DFT results

According to r²SCAN, the (11-20) face of Al2SrAs2 [P63/mmc, No. 194] (4.0 Å thick film) has a CBM depth below vacuum of 2.7 eV. At the GGA-PBEsol level, the (11-20) face of Al3In2P3Sb2 [R3m, No. 160] (8.3 Å thick film) shows a CBM depth below vacuum of 4.2 eV. At the optB88-vdW level, an atomically thin sheet of RhPoBr [C2/m, No. 12] (3 monolayers) shows a CBM depth below vacuum of 4.3 eV. At the DFT-LDA level, the (100) surface of Sn3Ge2Si [I-4m2] (4.3 Å film, hydrogen-capped) shows a CBM depth below vacuum of 3.2 eV. At the GGA-PBEsol level, the (110) face of Ge3Si [I-42d, No. 122] (11.9 Å film with H-terminated surfaces) shows a CBM depth below vacuum of 3.5 eV. According to HSE, Se_O (site 2 of 2) in a sheet of Co2TeO3Cl2 (sublattice concentration 1/12) (remark: doubtful) has a CBM depth below vacuum of 5.2 eV. According to MS-PBEl, a slab model of the (11-20) surface of PbMg2S3 (thickness ≈ 8 Å, indices referred to the ordered cell, Hg substituted for the outermost Pb) has a CBM depth below vacuum of 4.7 eV. At the DFT-LDA level, the (11-20) face of NaIBr2 [P63/mmc, No. 194] (4.6 Å thick film) shows a CBM depth below vacuum of 4.7 eV. At the r²SCAN level, the (110) face of ScYN2 [I41/amd, No. 141] (16.6 Å thick film) shows a CBM depth below vacuum of 2.4 eV. At the PBEsol+D3(BJ) level, a slab model of the (001) surface of ZnNaCsS2 (~8 Å thick, indexed on the ordered crystal's axes) shows a CBM depth below vacuum of 2.3 eV. At the HSE level, the (11-20) face of SnPbTe2 [R-3m, No. 166] (9.0 Å thick film) shows a CBM depth below vacuum of 3.7 eV. At the DFT-LDA level, an atomically thin sheet of SnZrS4 [Pmc21, No. 26] (2 monolayers) shows a CBM depth below vacuum of 6.6 eV. According to r²SCAN, the (100) face of Hg2MgS3 [Cmc21, No. 36] (12.3 Å thick film) has a CBM depth below vacuum of 4.4 eV. According to r²SCAN, the (11-20) face of Sr2SbBr [R-3m, No. 166] (7.1 Å thick film) has a CBM depth below vacuum of 2.9 eV. According to WC, the (001) face of MgBa2O3 [C2/c, No. 15] (18.7 Å thick film) has a CBM depth below vacuum of 0.6 eV. At the r²SCAN+rVV10 level, the (11-20) surface of ULa2O6 [P-3m1] (3.9 Å film) shows a CBM depth below vacuum of 3.1 eV. According to rVV10, an atomically thin sheet of Sb6SeTe8 [C2/m, No. 12] (2 monolayers) has a CBM depth below vacuum of 4.7 eV. At the r²SCAN+rVV10 level, Se_I in a sheet of strontium hydride iodide (SrHI) (sublattice concentration 1/8) (remark: doubtful) shows a CBM depth below vacuum of 5.7 eV. At the DFT-LDA level, the (010) surface of SrSnS2 [Cm] (11.7 Å film) shows a CBM depth below vacuum of 2.7 eV. At the r²SCAN level, the (11-20) face of Al2In2AsSb3 [P3m1, No. 156] (6.6 Å thick film) shows a CBM depth below vacuum of 4.4 eV. At the HISS level, a slab model of the (110) surface of lanthanum dititanate (La2Ti2O7) (~12 Å thick, indexed on the ordered crystal's axes) shows a CBM depth below vacuum of 1.5 eV. According to MGGAC, the (010) face of CuAuRb2Te2 [C2/m, No. 12] (8.1 Å thick film) has a CBM depth below vacuum of 3.0 eV. At the r²SCAN+SOC level, the (100) face of Al2GaP2Sb [I-4m2, No. 119] (10.0 Å thick film) shows a CBM depth below vacuum of 4.4 eV. According to GGA-PBEsol, the (100) face of MnCs2F2Cl4 [I4/mmm, No. 139] (10.3 Å thick film) has a CBM depth below vacuum of 5.5 eV.